First-principles data

## Nb3Mo5 in Im-3m
DFT-LDA results
N(E) within ~0.4 eV of EF: 0.573 states/eV per atom

## RhAg7 in Fm-3m
HISS results
N(E) within ~0.4 eV of EF: 0.281 states/eV per atom

## Sr4Bi2Sb in I-42d
TM results
N(E) within ~0.4 eV of EF: 0.745 states/eV per atom

## Zr4In2N in I41/amd
GGA-PBEsol results
N(E) within ~0.4 eV of EF: 0.626 states/eV per atom

## WTiMo2S8 in P3m1
HSE06+D3(BJ) results
N(E) within ~0.4 eV of EF: 0.094 states/eV per atom

## IrBi3O7 in Cmcm, N substituting for O (site 2 of 4), 1 in 28
BEEF-vdW results
N(E) within ~0.4 eV of EF: 0.327 states/eV per atom

## La5AuSn2 in Pbam
WC results
N(E) within ~0.4 eV of EF: 1.046 states/eV per atom

## Y5Rh2Pd in Fmmm
HSE results
N(E) within ~0.4 eV of EF: 0.680 states/eV per atom